Computed values

At the DFT-r2SCAN level, CoZn2 [I41/amd] shows a volume of 13 Å^3/atom. According to r2SCAN+rVV10, GeO8Ti3 [C222, #21] has a volume of 11 Å^3/atom. According to r2SCAN+rVV10, B3Ca5N6 [Im-3m, #229] has a volume of 14 Å^3/atom. According to DFT-r2SCAN, GaRhY [Pnma, #62] has a volume of 19 Å^3/atom.